First-principles data

crystal  space group  system  theory  remark  electron affinity χ [eV]
ordered InSe0.5S0.5  R3m, #160  two-dimensional structure, 1 layer  r²SCAN+rVV10  doubtful  4.39
Si2GeSn  P3m1  (11-20) surface, 8.1 Å film, hydrogen-capped  DFT (PBE)  -  3.20
(010)-oriented orthorhombic F2Pb surface  -  3.9 Å film  PBE0@PBE  -  1.69
ClNZr  -  point defect I_Cl in a sheet, 1 in 8  HSE06@PBE  doubtful  3.98
(010)-oriented Cd3SSeTe surface  Imm2, #44  8.9 Å film  HSE06@PBE  -  4.10
ordered Sb2Se0.5Te2.5  -  neutral point defect Se_Te (site 2 of 3) in a sheet, 20-atom cell  DFT (r2SCAN)  doubtful  4.51
BiPO4  Cmcm  (100) surface, 10.5 Å film  HSE06@PBE  -  3.73
ordered W0.5Mo0.5O3  Pmn21, #31  two-dimensional structure, 3 layers  DFT (LDA)  doubtful  7.25
OPb  -  two-dimensional structure  hybrid DFT (HSE06)  -  1.77
(11-20)-oriented ordered Hg0.5Zn0.5Se surface  P3m1, #156  6.2 Å film  DFT (PBEsol)  -  4.22
MoS2  -  two-dimensional structure  DFT (PBEsol)  -  4.12
(010)-oriented C3CaCd2N6 surface  C2/m, #12  10.7 Å film  DFT (PBEsol)  -  2.78